First-principles data

r2SCAN+rVV10 run on ordered Mg0.75Zn0.25Te(210) surface in P-43m, cubic, terminated by half a layer of MgZn, with Te beneath, from the bulk band edges finished: ionization potential = 6.08 eV
r2SCAN with HSE06 band edges run on Ag2Ti4O9 in C2/m, Co on Ti's site, site 4i at 0.3 0 0.61 finished: zero phonon line (electron capture at charge 0) = 2.30 eV, relaxation energy (electron capture at charge 0) = 0.47 eV, mean phonon energy (electron capture at charge 0) = 67 meV, lower bound on the Huang Rhys factor (electron capture at charge 0) = 7.0, classical barrier to nonradiative capture (electron capture at charge 0) = 1.78 eV, emission peak if radiative (electron capture at charge 0) = 1.83 eV
DFT (r2SCAN) run on Sr3ZnNb2O9 (strontium zinc niobium oxide) in P-3m1, trigonal, (11-21) surface plane, terminated by O (out of NbO2), with SrO, NbO (out of NbO2) and SrO beneath, from the bulk band edges finished: electron affinity = 2.13 eV
DFT (r2SCAN) run on corundum Al2O3, neutral vacancy on the O sublattice, neutral charge state (remark: this method missed its lab check) finished: formation energy (against half a free O2 molecule) = 7.46 eV